Task: estimate the r2SCAN+rVV10 result for SrAgO₂ (space group No. 123).
Answer: magnetic moment 0.00 μB/atom

Q: What does HSE06+D3 give for IrO3 (space group Cmcm)?
A: The magnetic moment is 0.00 μB/atom.